## elementary step C2* → 2C* on the (211) facet of Rh
rev-vdW-DF2 results
remark: this method missed its lab check
activation barrier relative to the adsorbed reactant: 1.45 eV

## RuOF(a) → RuO(a) + F(a) on the Ru(0001) facet
r2SCAN+rVV10//rev-vdW-DF2 results
remark: the same calculation in rev-vdW-DF2 missed its lab check
activation barrier relative to the adsorbed reactant: 0.77 eV

## CH3O(a) → CH3(a) + O(a) on the Mo(111) facet
rev-vdW-DF2 results
remark: this method missed its lab check
activation barrier relative to the adsorbed reactant: 1.23 eV

## elementary step Ir(cyclo[CCHCHCHCH])(CH2CHCHCH2)(ads) → Ir(CH2CHCHCH2)(ads) + cyclo[CCHCHCHCH](ads) on the Ir(211) surface
optB88-vdW//rev-vdW-DF2 results
remark: the same calculation in rev-vdW-DF2 missed its lab check
activation barrier relative to the adsorbed reactant: 1.29 eV

## reaction Sc(C2H5)Cp2* → Sc(C2H4)Cp2* + H* on Al/Sc-terminated Al3Sc(111)
RPBE//rev-vdW-DF2 results
activation barrier relative to the adsorbed reactant: 0.58 eV